Task: estimate the transition-state theory on rev-vdW-DF2//r2SCAN+rVV10 result for HfCl4 adsorbed on a full inhibitor layer of bis(dimethylamino)dimethylsilane (bound by SiMe2(NMe2)2 + H* → SiC4H12N* + C2H7N; 1.4 per nm²), less one molecule per cell, on Cu native-oxide surrogate, Cu₂O(100) with 5.6 bridging OH per square nanometer (1.43 nm² cell, gas at 10 Pa) (remark: not checked against measurements; with estimated vibrations).
Answer: log10 of the equilibrium fractional coverage by the intact molecule, ignoring reactions (250 °C) -0.2

Task: estimate the transition-state theory on ωB97M-V//r2SCAN+rVV10 result for Ge2H6 adsorbed on amorphous HfO2 with 6.7 OH per nm² (1.19 nm² cell, gas at 10 Pa) (remark: not checked against measurements; one patch of a glass that a learned potential made).
Answer: log10 of the equilibrium fractional coverage by the intact molecule, ignoring reactions (250 °C) -5.6

Task: estimate the transition-state theory on r2SCAN+rVV10 result for dicarbonyl(methylcyclopentadienyl)(nitrosyl)molybdenum adsorbed on amorphous WO₃ surface bearing 4.1 OH groups per square nanometer, a model of the native oxide on W metal (1.46 nm² cell, gas at 10 Pa) (remark: not checked against measurements; one patch of a glass that a learned potential made).
Answer: log10 of the equilibrium fractional coverage by the intact molecule, ignoring reactions (250 °C) -6.5

Q: What does transition-state theory on ωB97M-V//r2SCAN+rVV10 give for H2O adsorbed on a full inhibitor layer of butylphosphonic acid (bound by BuPO3H2 + OH* → PC4H10O3* + H2O; 3.4 per nm²) on amorphous MoO₃ with 4.1 × 10¹⁴ OH/cm² (model of Mo native oxide) (1.46 nm² cell, gas at 10 Pa) (remark: r2SCAN+rVV10 missed its lab check on layers' densities and losses; one patch of a glass that a learned potential made)?
A: The log10 of the equilibrium fractional coverage by the intact molecule, ignoring reactions (250 °C) is -7.4.

Q: What does transition-state theory on optB88-vdW//r2SCAN+rVV10 give for AlCl3 adsorbed on a full inhibitor layer of butanethiol (bound by BuSH → C4H9S* + ½ H2; 6.1 per nm²), less one molecule per cell, on clean tungsten (110) surface (1.48 nm² cell, gas at 10 Pa) (remark: not checked against measurements; it binds more strongly between the inhibitors; the reference layer relaxed to a lower form; with estimated vibrations)?
A: The log10 of the equilibrium fractional coverage by the intact molecule, ignoring reactions (250 °C) is -7.4.

Task: estimate the transition-state theory on optB88-vdW//r2SCAN+rVV10 result for tetrakis(dimethylamido)hafnium adsorbed on a full inhibitor layer of butanethiol (bound by BuSH → C4H9S* + ½ H2; 7.0 per nm²) on clean rhodium (111) surface (0.99 nm² cell, gas at 10 Pa) (remark: not checked against measurements; its electronic state is in doubt; r2SCAN+rVV10's magnetism here may be an artefact; with estimated vibrations).
Answer: log10 of the equilibrium fractional coverage by the intact molecule, ignoring reactions (250 °C) -9.0

Task: estimate the transition-state theory on rev-vdW-DF2//r2SCAN+rVV10 result for MoF6 adsorbed on a full inhibitor layer of butanal (bound by butanal → C4H7O* + ½ H2; 5.9 per nm²) on clean molybdenum (110) surface (1.54 nm² cell, gas at 10 Pa) (remark: not checked against measurements; each molecule is taken to wait as the bound ion; the adsorbed precursor is ionized, so this holds only at about one per cell; with estimated vibrations).
Answer: log10 of the equilibrium fractional coverage by the intact molecule, ignoring reactions (400 °C) -2.3

Task: estimate the transition-state theory on r2SCAN+rVV10 result for H2O adsorbed on a full inhibitor layer of butylphosphonic acid (bound by BuPO3H2 + H* → PC4H10O3* + H2; 5.1 per nm²) on H/Si(100)-(2×1) at one H per dimer atom (1.18 nm² cell, gas at 10 Pa) (remark: this method missed its lab check on layers' densities and losses).
Answer: log10 of the equilibrium fractional coverage by the intact molecule, ignoring reactions (250 °C) -8.1

Q: What does transition-state theory on HSE06-D3(BJ)//r2SCAN+rVV10 give for H2 adsorbed on amorphous TiO2 with 4.1 OH per nm², carrying the product of O-H* + MoO2Br2 → O-MoO2Br* + HBr (1.46 nm² cell, gas at 10 Pa) (remark: not checked against measurements; one patch of a glass that a learned potential made; the precursor's own reaction is doubtful)?
A: The log10 of the equilibrium fractional coverage by the intact molecule, ignoring reactions (250 °C) is -7.0.

Q: What does transition-state theory on optB88-vdW//r2SCAN+rVV10 give for MoO2Br2 adsorbed on bare cubic TaN(100), distorted (1.54 nm² cell, gas at 10 Pa) (remark: not checked against measurements; its electronic state is in doubt; the ideal slab's distortion is peculiar to this cell)?
A: The log10 of the equilibrium fractional coverage by the intact molecule, ignoring reactions (250 °C) is 0.0.

Task: estimate the transition-state theory on r2SCAN+rVV10 result for MoO2Cl2 adsorbed on a full inhibitor layer of methanethiol (bound by MeSH → CH3S* + ½ H2; 6.2 per nm²) on TiN (100), bare (1.78 nm² cell, gas at 10 Pa) (remark: not checked against measurements; it binds more strongly between the inhibitors; its electronic state is in doubt; rates may be too high at low temperature; with estimated vibrations).
Answer: log10 of the equilibrium fractional coverage by the intact molecule, ignoring reactions (400 °C) -9.1

Q: What does transition-state theory on r2SCAN+rVV10 give for H2 adsorbed on NH₂/NH₃-terminated AlN(0001) (75%/25% of top-layer Al sites) after N-H* + MoO₂Br₂ → N-MoO₂Br* + HBr (1.00 nm² cell, gas at 10 Pa) (remark: not checked against measurements; the polar slab has an unscreened field; the precursor's own reaction is doubtful)?
A: The log10 of the equilibrium fractional coverage by the intact molecule, ignoring reactions (250 °C) is -7.5.

Q: What does transition-state theory on r2SCAN+rVV10 give for bis(acetylacetonato)dicarbonylruthenium adsorbed on hydroxylated monoclinic ZrO2(-111), with 4.5 bridging OH per nm² (1.33 nm² cell, gas at 10 Pa) (remark: not checked against measurements; crowded by its periodic images; includes a rearrangement of the surface; the adsorbed molecule has a nearly broken bond)?
A: The log10 of the equilibrium fractional coverage by the intact molecule, ignoring reactions (250 °C) is 0.0.

Q: What does transition-state theory on optB88-vdW//r2SCAN+rVV10 give for H2O adsorbed on a full inhibitor layer of butanal (bound by butanal → C4H7O* + H*; 3.8 per nm²) on clean (001) surface of C54-TiSi₂ (1.57 nm² cell, gas at 10 Pa) (remark: r2SCAN+rVV10 missed its lab check on layers' densities and losses; the slab has a lower form)?
A: The log10 of the equilibrium fractional coverage by the intact molecule, ignoring reactions (250 °C) is -5.6.

Q: What does transition-state theory on optB88-vdW//r2SCAN+rVV10 give for tricarbonyl(trimethylenemethane)ruthenium adsorbed on a full inhibitor layer of HCOOH (bound by HCOOH → CHO2* + ½ H2; 6.7 per nm²), less one molecule per cell, on bare Cu(111) (1.48 nm² cell, gas at 10 Pa) (remark: not checked against measurements; with estimated vibrations)?
A: The log10 of the equilibrium fractional coverage by the intact molecule, ignoring reactions (250 °C) is -5.9.

Q: What does transition-state theory on optB88-vdW//r2SCAN+rVV10 give for RuO4 adsorbed on a full inhibitor layer of benzenethiol (bound by PhSH → C6H5S* + ½ H2; 1.9 per nm²) on clean ruthenium (0001) surface (1.57 nm² cell, gas at 10 Pa) (remark: not checked against measurements; with estimated vibrations)?
A: The log10 of the equilibrium fractional coverage by the intact molecule, ignoring reactions (250 °C) is 0.0.

Task: estimate the transition-state theory on optB88-vdW//r2SCAN+rVV10 result for (tert-butylimido)tris(dimethylamido)tantalum adsorbed on a full inhibitor layer of (dimethylamino)trimethylsilane (bound by SiMe3(NMe2) + H* → SiC3H9* + C2H7N; 2.8 per nm²) on amorphous SiO2 with 4.1 OH per nm² (1.45 nm² cell, gas at 10 Pa) (remark: not checked against measurements; one patch of a glass that a learned potential made; the slab has a lower form; with estimated vibrations).
Answer: log10 of the equilibrium fractional coverage by the intact molecule, ignoring reactions (250 °C) -7.8

Task: estimate the transition-state theory on rev-vdW-DF2//r2SCAN+rVV10 result for tricarbonyl(trimethylenemethane)ruthenium adsorbed on a full inhibitor layer of (dimethylamino)trimethylsilane (bound by SiMe3(NMe2) + H* → SiC3H9* + C2H7N; 3.3 per nm²), less one molecule per cell, on Si₀.₅Ge₀.₅(100) with OH on the Si end and H on the Ge end of each dimer, placed on alternate sides of the row (1.22 nm² cell, gas at 10 Pa) (remark: not checked against measurements; one random arrangement of the alloy; with estimated vibrations).
Answer: log10 of the equilibrium fractional coverage by the intact molecule, ignoring reactions (250 °C) -10.0

Q: What does transition-state theory on rev-vdW-DF2//r2SCAN+rVV10 give for MoCl5 adsorbed on a full inhibitor layer of butanethiol (bound by BuSH → C4H9S* + ½ H2; 6.5 per nm²) on NiAl (110), bare (0.92 nm² cell, gas at 10 Pa) (remark: not checked against measurements; the adsorbed precursor is ionized, so this holds only at about one per cell; with estimated vibrations)?
A: The log10 of the equilibrium fractional coverage by the intact molecule, ignoring reactions (400 °C) is -6.1.

Q: What does transition-state theory on HSE06-D3(BJ)//r2SCAN+rVV10 give for bis(ethylcyclopentadienyl)ruthenium adsorbed on a full inhibitor layer of aniline (bound by aniline → aniline*; 0.9 per nm²) on amorphous Al2O3 with 7.2 F per nm² (1.11 nm² cell, gas at 10 Pa) (remark: not checked against measurements; one patch of a glass that a learned potential made; the slab has a lower form; with estimated vibrations)?
A: The log10 of the equilibrium fractional coverage by the intact molecule, ignoring reactions (250 °C) is -5.6.

Q: What does transition-state theory on rev-vdW-DF2//r2SCAN+rVV10 give for bis(ethylcyclopentadienyl)ruthenium adsorbed on a full inhibitor layer of acetylacetone (enol) (bound by Hacac + OH* → C5H7O2* + H2O; 2.5 per nm²) on disordered RuO2 layer on Ru(0001), with 3.8 OH per nm² (a model of ruthenium's native oxide) (1.57 nm² cell, gas at 10 Pa) (remark: not checked against measurements; its electronic state is in doubt; one patch of a glass that a learned potential made; with estimated vibrations)?
A: The log10 of the equilibrium fractional coverage by the intact molecule, ignoring reactions (250 °C) is -4.2.

Q: What does transition-state theory on optB88-vdW//r2SCAN+rVV10 give for H2 adsorbed on OH-terminated a-Ta₂O₅ (4.7 groups/nm²) following O–H* + Mo[NC(CH3)3]2[N(CH3)2]2(g) → O–Mo[NC(CH3)3]2[N(CH3)2]* + HN(CH3)2(g) (1.27 nm² cell, gas at 10 Pa) (remark: not checked against measurements; one patch of a glass that a learned potential made; the reference surface relaxed to a lower form; the slab has a lower form)?
A: The log10 of the equilibrium fractional coverage by the intact molecule, ignoring reactions (250 °C) is -7.7.

Q: What does transition-state theory on r2SCAN+rVV10 give for bis(ethylcyclopentadienyl)ruthenium adsorbed on a full inhibitor layer of butanal (bound by butanal → C4H7O* + ½ H2; 6.1 per nm²), less one molecule per cell, on bare Co(0001) (1.47 nm² cell, gas at 10 Pa) (remark: not checked against measurements; the reference layer relaxed to a lower form; with estimated vibrations)?
A: The log10 of the equilibrium fractional coverage by the intact molecule, ignoring reactions (250 °C) is -9.7.

Q: What does transition-state theory on r2SCAN+rVV10 give for tricarbonyl(trimethylenemethane)ruthenium adsorbed on a full inhibitor layer of aniline (bound by aniline + OH* → C6H6N* + H2O; 3.6 per nm²) on wurtzite CoO(0001) with 5.7 bridging OH per nm² (a model of cobalt's native oxide) (1.40 nm² cell, gas at 10 Pa) (remark: not checked against measurements; with estimated vibrations)?
A: The log10 of the equilibrium fractional coverage by the intact molecule, ignoring reactions (250 °C) is -7.8.